DFT results

reaction MoF* + H* → Mo* + HF* on Si-terminated hexagonal MoSi2(10-11)
functional: harmonic transition-state theory on optB88-vdW//rev-vdW-DF2
remark: the same calculation in rev-vdW-DF2 missed its lab check on barriers; the saddle is only one stage's, and another may be higher; DFT didn't follow the whole path
log10 of the forward rate constant in s⁻¹ (200 °C, per site at unit coverages): -8.8
log10 of the forward rate constant in s⁻¹ (300 °C, per site at unit coverages): -4.7
log10 of the forward rate constant in s⁻¹ (400 °C, per site at unit coverages): -1.8
log10 of the backward rate constant in s⁻¹ (300 °C, per site at unit coverages): 11.9

CO/Pd(111), clean surface, coverage 0.95 per nm², intact
functional: r2SCAN+rVV10
remark: this method missed its lab check
adsorption energy (negative if bound): -2.35 eV

cubic Cu (Fm-3m), substitutional Al-Ti pair (both on Cu sites), 108-site supercell, 2.72 Å apart, on lattice sites 2.53 Å apart, sharing 4 host neighbours
functional: PBEsol on rescaled r2SCAN geometries
remark: the same calculation in r2SCAN missed its lab check on indium's pairs in Cu and Ag
binding energy (positive if they attract): -0.146 eV

monoclinic HfO2 (P21/c), complex formed by an O-site vacancy and a substitutional Sn impurity at the Hf site, charge 0, on the O site with 3 Hf at 2.04 to 2.14 Å
functional: DFT (r2SCAN)
remark: such values missed their lab check
initial-state O 1s binding-energy shift from the perfect crystal (one atom 3.0 Å from the defect's centre, the higher in value of 2 sorts there): 0.20 eV
initial-state O 1s binding-energy shift from the perfect crystal (one atom 3.1 Å from the defect's centre, the 3rd highest in value of 3 sorts there): -0.23 eV
initial-state O 1s binding-energy shift from the perfect crystal (one atom 3.1 Å from the defect's centre, the 2nd highest in value of 3 sorts there): 0.11 eV
initial-state O 1s binding-energy shift from the perfect crystal (one atom 3.1 Å from the defect's centre, the highest in value of 3 sorts there): 0.42 eV
initial-state O 1s binding-energy shift from the perfect crystal (one atom 3.5 Å from the defect's centre): -0.58 eV
initial-state O 1s binding-energy shift from the perfect crystal (one atom 3.9 Å from the defect's centre): 0.06 eV